We ran HSE06 on a Li-for-Al substitution complexed with a Ca-for-Al substitution in wurtzite AlN [P6_3mc] (charge 0, spin 1/2, about C1 symmetry, nucleus: Al with 4 N at 1.84 to 1.96 Å, 2.79 Å from the atom with the most spin) (remark: the isotropic part lacks core polarization) and found that its principal ²⁷Al hyperfine coupling of smallest magnitude is -2.23 MHz, its intermediate-magnitude principal component of A(²⁷Al) is -8.02 MHz and its largest-magnitude principal value of the ²⁷Al hyperfine tensor is -8.59 MHz.
We ran HSE06 on a Si-for-Al substitution complexed with a Si-for-Al substitution in sapphire (Al2O3) (charge -1, spin 1/2, about C3 symmetry, nucleus: Al with 6 O at 1.84 to 2.03 Å, 3.16 Å from the atom with the most spin, mean of 3 alike) (remark: this charge is never the stable one; the isotropic part lacks core polarization) and found that its principal ²⁷Al hyperfine coupling of smallest magnitude is 6.36 MHz, its intermediate-magnitude principal component of A(²⁷Al) is 6.62 MHz and its largest-magnitude principal value of the ²⁷Al hyperfine tensor is 8.71 MHz.
We ran HSE06 on Al on In's site next to N on O's site in bixbyite In2O3 [Ia-3] (charge +2, spin 1/2, on the In site with 6 O at a mean 2.19 Å, about C1 symmetry, nucleus: Al with 4 O at 1.85 to 1.96 Å and 1 N at 1.91 Å, part of the defect, 1.91 Å from the atom with the most spin) (remark: the isotropic part lacks core polarization) and found that its principal ²⁷Al hyperfine coupling of smallest magnitude is -20.0 MHz, its intermediate-magnitude principal component of A(²⁷Al) is -24.0 MHz and its largest-magnitude principal value of the ²⁷Al hyperfine tensor is -24.3 MHz.
We ran HSE06 on Al on Hf's site next to interstitial H in HfZrO4 [Pc] (polar orthorhombic phase, Hf and Zr in alternate (001) planes, charge -1, spin 1/2, about C1 symmetry, nucleus: Al with 6 O at 1.88 to 2.04 Å, part of the defect, 3.96 Å from the atom with the most spin) (remark: this charge is never the stable one; the isotropic part lacks core polarization) and found that its principal ²⁷Al hyperfine coupling of smallest magnitude is 0.00 MHz, its intermediate-magnitude principal component of A(²⁷Al) is 0.08 MHz and its largest-magnitude principal value of the ²⁷Al hyperfine tensor is 0.61 MHz.